crystal	system	theory	remark	result
wurtzite CoO(0001) with 5.7 bridging OH per nm² (a model of native cobalt oxide)	reaction Ru(acac)2(CO)2 → RuC12H14O6* (in which the surface's O-H bond parts; Ru(acac)2(CO)2 = bis(acetylacetonato)dicarbonylruthenium), in-plane cell area 1.40 nm²	r2SCAN+rVV10	this method missed its lab check on barriers	apparent activation energy relative to the separated reactants -0.10 eV
a-SiO$_2$ with an OH site density of 4.1 sites/nm²	reaction Mo(CO)6 → Mo(CO)5* + CO at a full inhibitor layer of (dimethylamino)dimethyl(octyl)silane (bound by SiMe2(nOct)(NMe2) + H* → SiC10H23* + C2H7N; 2.8 per nm²), in-plane cell area 1.45 nm²	HSE06-D3(BJ)//r2SCAN+rVV10	not checked against measurements; a higher saddle may lie on the way; an unconfirmed saddle; one patch of a glass that a learned potential made; the slab has a lower form	apparent activation energy relative to the separated reactants 2.24 eV; activation barrier from the adsorbed state 3.03 eV; shift of the transition-state energy by the inhibitor, inhibited less uninhibited surface, each at its best site 1.98 eV
bare TiN(100) slab	reaction Ru(EtCp)(NC4H4) → Ru(EtCp)* + NC4H4* (Ru(EtCp)(NC4H4) = (ethylcyclopentadienyl)(pyrrolyl)ruthenium), in-plane cell area 1.16 nm²	optB88-vdW//r2SCAN+rVV10	r2SCAN+rVV10 missed its lab check on barriers; a higher saddle may lie on the way; an approximate top, which may be no true saddle	apparent activation energy relative to the separated reactants -0.59 eV
clean W(110)	reaction Ru(tmm)(CO)3 → C7H5O3Ru* + H* (by C-H scission; Ru(tmm)(CO)3 = tricarbonyl(trimethylenemethane)ruthenium) at a full inhibitor layer of butanethiol (bound by BuSH → C4H9S* + ½ H2; 6.1 per nm²), less one molecule per cell,, in-plane cell area 1.48 nm²	rev-vdW-DF2//r2SCAN+rVV10	not checked against measurements; the reference layer relaxed to a lower form	apparent activation energy relative to the separated reactants 1.52 eV; activation barrier from the adsorbed state 1.99 eV; shift of the transition-state energy by the inhibitor, inhibited less uninhibited surface, each at its best site 6.52 eV; energy of the adsorbed products relative to the separated reactants 0.42 eV
model native oxide of Mo: a-MoO$_3$, 4.1 OH nm⁻²	reaction O-H* + MoCl5 → O-MoCl4* + HCl at a full inhibitor layer of (dimethylamino)trimethylsilane (bound by SiMe3(NMe2) + H* → SiC3H9* + C2H7N; 2.7 per nm²), in-plane cell area 1.46 nm²	r2SCAN+rVV10	not checked against measurements; a surface atom is drawn up, over an unknown barrier; from a constrained structure, not a true saddle; may be too low, as electrons probably enter the slab's coarsely sampled conduction band; one patch of a glass that a learned potential made; the true top may be higher	apparent activation energy relative to the separated reactants -0.47 eV; activation barrier from the adsorbed state 0.24 eV; shift of the transition-state energy by the inhibitor, inhibited less uninhibited surface, each at its best site -0.18 eV
bare Cu(111)	reaction HfCl4 → HfCl3* + Cl* at a full inhibitor layer of butylsilane (bound by SiH3(nBu) → SiC4H11* + ½ H2; 6.1 per nm²), 1.48 nm² cell	optB88-vdW//r2SCAN+rVV10	not checked against measurements; a surface atom is drawn up, over an unknown barrier; from a constrained structure, not a true saddle	apparent activation energy relative to the separated reactants 4.36 eV; activation barrier from the adsorbed state 4.80 eV; shift of the transition-state energy by the inhibitor, inhibited less uninhibited surface, each at its best site 5.06 eV
clean Ru(0001)	reaction Hf(NMe2)4 → Hf(NMe2)3* + NMe2* (Hf(NMe2)4 = tetrakis(dimethylamido)hafnium) at a full inhibitor layer of 1-octanethiol (bound by OctSH → C8H17S* + ½ H2; 5.7 per nm²), in-plane cell area 1.57 nm²	rev-vdW-DF2//r2SCAN+rVV10	not checked against measurements; from a constrained structure, not a true saddle	apparent activation energy relative to the separated reactants 10.10 eV; activation barrier from the adsorbed state 10.54 eV; shift of the transition-state energy by the inhibitor, inhibited less uninhibited surface, each at its best site 12.66 eV
amorphous Ta2O5 with 4.7 OH per nm², carrying the product of O-H* + Ru(dmpd)2 → O-Ru(dmpd)* + Hdmpd	reaction Ru(dmpd)* + H2 → RuH(dmpd)* + H* (with that H on an atom that held the fragment), 1.27 nm² cell	HSE06-D3(BJ)//r2SCAN+rVV10	not checked against measurements; a lower path may exist; an unconfirmed saddle; one patch of a glass that a learned potential made; the precursor's own reaction is doubtful; the slab has a lower form	apparent activation energy relative to the separated reactants 0.62 eV